DFT results

Within r²SCAN+rVV10, KTa₂Te₄ in C2/m is found to have a lightness (L*) of 63, a CIE a* of 1, a CIELAB b* of -2 and a C* value in CIELAB color space of 2. Y3Ag2Ga in P-3m1 was studied in r2SCAN, where its lightness (L*) equals 73, its CIE a* equals 2, its CIELAB b* equals 3 and its C* value in CIELAB color space equals 3. Within r2SCAN, MgGa3Al in Cmce is found to have a lightness (L*) of 93, a CIE a* of 0.00, a CIELAB b* of -1 and a C* value in CIELAB color space of 1. Within r2SCAN, MgHfCoIr in F-43m is found to have a lightness (L*) of 76, a CIE a* of -5, a CIELAB b* of 7 and a C* value in CIELAB color space of 9. Within r²SCAN+rVV10, Ba₅InI₄ in I4/m is found to have a lightness (L*) of 59, a CIE a* of -1, a CIELAB b* of 13 and a C* value in CIELAB color space of 13. Within r2SCAN, CaGa in Pnma is found to have a lightness (L*) of 75, a CIE a* of 3, a CIELAB b* of 5 and a C* value in CIELAB color space of 6. Within r²SCAN+rVV10, Ba₃Pt₂ in R3̄m is found to have a lightness (L*) of 57, a CIE a* of -1, a CIELAB b* of -12 and a C* value in CIELAB color space of 12. Tl₅PaS₆ in C2/m was studied in r²SCAN+rVV10, where its lightness (L*) equals 60, its CIE a* equals 4, its CIELAB b* equals -6 and its C* value in CIELAB color space equals 7. Within r2SCAN, Y4PdPt5 in C2/m is found to have a lightness (L*) of 76, a CIE a* of -1, a CIELAB b* of 0.00 and a C* value in CIELAB color space of 1. Within r2SCAN, HfMn₄In in F4̄3m is found to have a lightness (L*) of 80, a CIE a* of -1, a CIELAB b* of 5 and a C* value in CIELAB color space of 5. Within r2SCAN, Mg₈Zn₃Ga₂ in Cmmm is found to have a lightness (L*) of 86, a CIE a* of -2, a CIELAB b* of -2 and a C* value in CIELAB color space of 3. Mg3Pd2Hg3 in P-62m was studied in r2SCAN, where its lightness (L*) equals 91, its CIE a* equals 1, its CIELAB b* equals 5 and its C* value in CIELAB color space equals 5.